DFT results

Q: What does r2SCAN+rVV10 give for the reaction WF5* + H2 → WHF4* + HF on TiN(111), with a full layer of O in the places of the next N, and H on one O in three, carrying the product of O-H* + WF6 → O-WF5* + HF (0.93 nm² cell)?
A: The length of the new W-H bond in the product is 1.69 Å.